UOs2 (P6_3/mmc), (10-10)-oriented surface, 14.0-Å-thick slab; r²SCAN+rVV10; electronic DOS in a window of about ±0.2 eV centered on the Fermi energy: 1.685 states/eV per atom
Au4Ag3Sn2 (C2/m), (100)-oriented surface, 8.7-Å-thick slab; r²SCAN; γ_surf: 0.63 J m-2
Sc2ZrIn (I-4m2), (100) surface, 6.5 Å film; r²SCAN; average nearest-neighbor distance: 3.056 Å; height difference between the highest and lowest nuclei in the film: 4.446 Å; shortest interatomic distance d_min: 3.000 Å
LaYBi2 (R-3m), (11-20)-oriented surface, 9.1-Å-thick slab; TM; workfunction: 3.64 eV
RbClF (I4/mmm); vdW-DF-cx (remark: doubtful); hole eff. mass (directional harmonic avg.): 3.613 m_e
Ta3Nb2Fe (Cmmm); r²SCAN+rVV10 (remark: doubtful: it includes the strain energy of another functional's geometry); ΔHf: 0.06 eV/atom
FeCoPd2Mn2Ni2 (P2/m); PBEsol (remark: doubtful); cell volume per atom: 11.9 Å^3/atom
ordered Ta0.5Nb1.5C (Pmc2_1); PET-OMat-S (machine-learned potential); polycrystalline shear wave velocity: 3.317 km/s; θD from the mean sound velocity: 456.0 K
KLiO (Cmce), (001)-oriented surface, 12.8-Å-thick slab; GAM (remark: doubtful: it includes the strain energy of another functional's geometry); γ_surf: 0.76 J m-2
AgNCO (R-3), As substitutional on N, substituted fraction x = 1/12; PBEsol+D3(BJ) (remark: doubtful); theoretical maximum gap around the Fermi energy: 1.448 eV
Ca2Sn2AsP, (110)-oriented slab, approximately 12 Å thick, with Sr on the outermost Ca sites; HISS+SOC; workfunction: 3.78 eV
ScSbO4 (P2_1/c), (001)-oriented surface, 5.3-Å-thick slab; LDA; EA: 4.88 eV